DFT results

The reaction Cl* + Ge2H6 → H* + GeH2(GeH3)Cl on Si0.5Ge0.5(100)-2×1 surface with one chlorine atom bonded to each end of every dimer (1.22 nm² surface unit cell, gas-phase pressure of 10 Pa) was studied in transition-state theory on HSE06-D3(BJ)//r²SCAN+rVV10 (remark: r2SCAN+rVV10 missed its lab check on sticking probabilities; a lower path may exist; a lower, reacted state exists; one random arrangement of the alloy), where its Arrhenius activation energy of the reaction from the adsorbed state (250 °C) equals 1.34 eV, its log10 of the rate constant of the reaction from the adsorbed state in s⁻¹ (250 °C) equals -1.4, its log10 of the reverse rate constant in s⁻¹ (250 °C) equals 2.4 and its log10 of the reaction probability per collision (250 °C) equals -14.6.

The reaction [CH3O3S]* + HfCl4 → Cl* + [CH3O3S]HfCl3 at a full inhibitor layer of methanesulfonic acid (bound by MeSO3H + NH2* → CH3SO3* + NH3; 3.4 per nm²) on amorphous Si3N4 with 4.3 NH2 and 4.3 NH per nm² (1.16 nm² cell, gas at 10 Pa) was studied in transition-state theory on HSE06-D3(BJ)//r²SCAN+rVV10 (remark: not checked against measurements; from a constrained structure, not a true saddle; its edge-sharing tetrahedra may be unusually reactive; one patch of a glass that a learned potential made; the slab has a lower form; with estimated vibrations), where its Arrhenius activation energy of the reaction from the adsorbed state (250 °C) equals 1.94 eV, its log10 of the rate constant of the reaction from the adsorbed state in s⁻¹ (250 °C) equals -5.6, its log10 of the reverse rate constant in s⁻¹ (250 °C) equals 2.7 and its log10 of the reaction probability per collision (250 °C) equals -8.5.

The reaction [C5H4N]* + Hf(MeCp)2Me(OMe) → Me* + [C5H4N]Hf(MeCp)2(OMe)* (Hf(MeCp)2Me(OMe) = methoxo(methyl)bis(methylcyclopentadienyl)hafnium) at a full inhibitor layer of pyridine (bound by pyridine → C5H4N* + ½ H2; 4.7 per nm²), less one molecule per cell, on clean (111) surface of copper (1.48 nm² surface unit cell, gas-phase pressure of 10 Pa) was studied in transition-state theory on r²SCAN+rVV10 (remark: not checked against measurements; from a constrained structure, not a true saddle; with estimated vibrations), where its Arrhenius activation energy of the reaction from the adsorbed state (250 °C) equals 2.76 eV, its log10 of the prefactor of the reaction from the adsorbed state in s⁻¹ (250 °C) equals 12.7, its log10 of the rate constant of the reaction from the adsorbed state in s⁻¹ (250 °C) equals -13.9 and its log10 of the reaction probability per collision (250 °C) equals -24.1.

The reaction [C6H5O]* + MoCl5 → Cl* + [C6H5O]MoCl4 at a full inhibitor layer of phenol (bound by phenol + OH* → C6H5O* + H2O; 3.6 per nm²), less one molecule per cell, on amorphous Al2O3 with 7.2 OH per nm² (1.11 nm² cell, gas at 10 Pa) was studied in transition-state theory on optB88-vdW//r²SCAN+rVV10 (remark: not checked against measurements; from a constrained structure, not a true saddle; one patch of a glass that a learned potential made; the products lie above the transition state; the slab has a lower form; with estimated vibrations), where its Arrhenius activation energy of the reaction from the adsorbed state (400 °C) equals 0.95 eV, its log10 of the rate constant of the reaction from the adsorbed state in s⁻¹ (400 °C) equals 6.1 and its log10 of the reaction probability per collision (400 °C) equals -1.2.

Within transition-state theory on optB88-vdW//r²SCAN+rVV10, the reaction O-H* + AlMe2(OiPr) → O-AlMe2* + iPrOH (AlMe2(OiPr) = isopropoxodimethylaluminium) at a full inhibitor layer of (dimethylamino)trimethylsilane (bound by SiMe3(NMe2) + H* → SiC3H9* + C2H7N; 2.8 per nm²), less one molecule per cell, on amorphous SiO2 with 4.1 OH/nm² (1.45 nm² surface unit cell, gas-phase pressure of 10 Pa) (remark: not checked against measurements; from a constrained structure, not a true saddle; one patch of a glass that a learned potential made; the slab has a lower form; the true top may be higher; with estimated vibrations) is found to have a Arrhenius activation energy of the reaction from the adsorbed state (250 °C) of 0.39 eV, a log10 of the rate constant of the reaction from the adsorbed state in s⁻¹ (250 °C) of 9.3, a log10 of the reverse rate constant in s⁻¹ (250 °C) of 6.2 and a log10 of the reaction probability per collision (250 °C) of -0.1.

The reaction PhNMe2 → C8H10N* + H* (by C-H scission; PhNMe2 = N,N-dimethylaniline) on clean (110) surface of tungsten (1.13 nm² surface unit cell, gas-phase pressure of 10 Pa) was studied in transition-state theory on rev-vdW-DF2//r²SCAN+rVV10 (remark: this method missed its lab check on sticking probabilities), where its Arrhenius activation energy of the reaction from the adsorbed state (250 °C) equals 0.66 eV, its log10 of the rate constant of the reaction from the adsorbed state in s⁻¹ (250 °C) equals 6.7, its log10 of the reverse rate constant in s⁻¹ (250 °C) equals -0.8 and its log10 of the reaction probability per collision (250 °C) equals 0.0.

The reaction Hf(OtBu)4 → C16H35HfO4* + H* (by C-H scission; Hf(OtBu)4 = tetrakis(tert-butoxo)hafnium) on bare Pt(111) (1.67 nm² cell, gas at 10 Pa) was studied in transition-state theory on rev-vdW-DF2//r²SCAN+rVV10 (remark: this method missed its lab check on sticking probabilities; its electronic state is in doubt), where its Arrhenius activation energy of the reaction from the adsorbed state (250 °C) equals 0.62 eV, its log10 of the rate constant of the reaction from the adsorbed state in s⁻¹ (250 °C) equals 6.9, its log10 of the reverse rate constant in s⁻¹ (250 °C) equals 6.0 and its log10 of the reaction probability per collision (250 °C) equals 0.0.

Within transition-state theory on r²SCAN+rVV10, the reaction O-H* + HfCl4 → O-HfCl3* + HCl on amorphous InGaZnO4 with 6.9 OH/nm² (1.16 nm² surface unit cell, gas-phase pressure of 10 Pa) (remark: this method missed its lab check on sticking probabilities; includes a rearrangement of the surface; one patch of a glass that a learned potential made; the adsorbed molecule has a nearly broken bond; the slab has a lower form) is found to have a Arrhenius activation energy of the reaction from the adsorbed state (250 °C) of 1.41 eV, a log10 of the prefactor of the reaction from the adsorbed state in s⁻¹ (250 °C) of 12.8 and a log10 of the rate constant of the reaction from the adsorbed state in s⁻¹ (250 °C) of -0.8.

Within transition-state theory on rev-vdW-DF2//r²SCAN+rVV10, the reaction Hf(NO3)4 → HfN4O12* (with its ring open) at a full inhibitor layer of bis(dimethylamino)dimethylsilane (bound by SiMe2(NMe2)2 → SiC6H17N2* + ½ H2; 1.9 per nm²) on clean (0001) surface of ruthenium (1.57 nm² surface unit cell, gas-phase pressure of 10 Pa) (remark: not checked against measurements; the inhibitors move aside, over an unknown barrier; with estimated vibrations) is found to have a Arrhenius activation energy of the reaction from the adsorbed state (250 °C) of 0.26 eV, a log10 of the rate constant of the reaction from the adsorbed state in s⁻¹ (250 °C) of 10.6, a log10 of the reverse rate constant in s⁻¹ (250 °C) of 1.4 and a log10 of the reaction probability per collision (250 °C) of 0.0.

The reaction O-H* + Ru(EtCp)2 → O-Ru(EtCp)* + EtCpH (Ru(EtCp)2 = bis(ethylcyclopentadienyl)ruthenium) on model native oxide of W: a-WO3, 4.1 OH nm⁻² (1.46 nm² surface unit cell, gas-phase pressure of 10 Pa) was studied in transition-state theory on optB88-vdW//r²SCAN+rVV10 (remark: r2SCAN+rVV10 missed its lab check on sticking probabilities; a lower path may exist; one patch of a glass that a learned potential made), where its Arrhenius activation energy of the reaction from the adsorbed state (250 °C) equals 0.95 eV, its log10 of the rate constant of the reaction from the adsorbed state in s⁻¹ (250 °C) equals 3.7, its log10 of the reverse rate constant in s⁻¹ (250 °C) equals 11.0 and its log10 of the reaction probability per collision (250 °C) equals -5.6.

The reaction MoCl5 → MoCl4* + Cl* on clean (111) surface of rhodium (0.99 nm² surface unit cell, gas-phase pressure of 10 Pa) was studied in transition-state theory on rev-vdW-DF2//r²SCAN+rVV10 (remark: this method missed its lab check on sticking probabilities; its electronic state is in doubt; r2SCAN+rVV10's magnetism here may be an artefact), where its Arrhenius activation energy of the reaction from the adsorbed state (250 °C) equals 0.15 eV, its log10 of the rate constant of the reaction from the adsorbed state in s⁻¹ (250 °C) equals 11.3, its log10 of the reverse rate constant in s⁻¹ (250 °C) equals 8.7 and its log10 of the forward rate per site in s⁻¹, ignoring the reverse reaction (250 °C) equals 4.1.

Within transition-state theory on rev-vdW-DF2//r²SCAN+rVV10, the reaction [Cl]* + Ru(EtCp)2 → EtCp* + [Cl]Ru(EtCp) (Ru(EtCp)2 = bis(ethylcyclopentadienyl)ruthenium) at a full inhibitor layer of chlorotrimethylsilane (bound by SiMe3Cl → SiC3H9* + Cl*; 2.2 per nm²) on bare (100) face of TiN (1.78 nm² surface unit cell, gas-phase pressure of 10 Pa) (remark: not checked against measurements; from a constrained structure, not a true saddle; the reference layer relaxed to a lower form; with estimated vibrations) is found to have a Arrhenius activation energy of the reaction from the adsorbed state (250 °C) of 3.36 eV, a log10 of the rate constant of the reaction from the adsorbed state in s⁻¹ (250 °C) of -18.9 and a log10 of the reaction probability per collision (250 °C) of -38.6.

Within transition-state theory on r²SCAN+rVV10, the reaction O-H* + RuCpEt(CO)2 → O-RuEt(CO)2* + CpH (RuCpEt(CO)2 = dicarbonyl(cyclopentadienyl)(ethyl)ruthenium) on hydroxylated m-ZrO2(-111) surface (4.5 bridging OH/nm²) (1.33 nm² surface unit cell, gas-phase pressure of 10 Pa) (remark: this method missed its lab check on sticking probabilities) is found to have a Arrhenius activation energy of the reaction from the adsorbed state (250 °C) of 1.19 eV, a log10 of the prefactor of the reaction from the adsorbed state in s⁻¹ (250 °C) of 13.5, a log10 of the rate constant of the reaction from the adsorbed state in s⁻¹ (250 °C) of 2.1, a log10 of the reverse rate constant in s⁻¹ (250 °C) of 12.3 and a log10 of the reaction probability per collision (250 °C) of -11.7.

Within transition-state theory on rev-vdW-DF2//r²SCAN+rVV10, the reaction triazole → C2H3N3* (with its ring open; triazole = 1,2,4-triazole) on clean (110) surface of molybdenum (1.12 nm² surface unit cell, gas-phase pressure of 10 Pa) (remark: this method missed its lab check on sticking probabilities) is found to have a Arrhenius activation energy of the reaction from the adsorbed state (250 °C) of 0.23 eV, a log10 of the rate constant of the reaction from the adsorbed state in s⁻¹ (250 °C) of 11.0, a log10 of the reverse rate constant in s⁻¹ (250 °C) of -8.3 and a log10 of the reaction probability per collision (250 °C) of 0.0.

Within transition-state theory on rev-vdW-DF2//r²SCAN+rVV10, the reaction Hf(NMe2)4 → Hf(NMe2)3* + NMe2* (Hf(NMe2)4 = tetrakis(dimethylamido)hafnium) at a full inhibitor layer of acetic acid (bound by AcOH → C2H3O2* + ½ H2; 6.8 per nm²), less one molecule per cell, on bare Co(0001) (1.47 nm² cell, gas at 10 Pa) (remark: not checked against measurements; from a constrained structure, not a true saddle; the top may be a constrained point on the way into the layer; with estimated vibrations) is found to have a Arrhenius activation energy of the reaction from the adsorbed state (250 °C) of 0.70 eV, a log10 of the rate constant of the reaction from the adsorbed state in s⁻¹ (250 °C) of 5.3, a log10 of the reverse rate constant in s⁻¹ (250 °C) of 9.3 and a log10 of the forward rate per site in s⁻¹, ignoring the reverse reaction (250 °C) of -3.7.

The reaction O-H* + Hf(NMe2)4 → O-Hf(NMe2)3* + HNMe2 (Hf(NMe2)4 = tetrakis(dimethylamido)hafnium) at a full inhibitor layer of methanesulfonic acid (bound by MeSO3H + OH* → CH3SO3* + H2O; 4.2 per nm²) on amorphous HfO2 with 6.7 OH/nm² (1.19 nm² surface unit cell, gas-phase pressure of 10 Pa) was studied in transition-state theory on r²SCAN+rVV10 (remark: not checked against measurements; a surface atom is drawn up, over an unknown barrier; from a constrained structure, not a true saddle; one patch of a glass that a learned potential made; the top may be a constrained point on the way into the layer; with estimated vibrations), where its Arrhenius activation energy of the reaction from the adsorbed state (250 °C) equals 1.34 eV, its log10 of the prefactor of the reaction from the adsorbed state in s⁻¹ (250 °C) equals 13.1, its log10 of the rate constant of the reaction from the adsorbed state in s⁻¹ (250 °C) equals 0.2 and its log10 of the reaction probability per collision (250 °C) equals -17.4.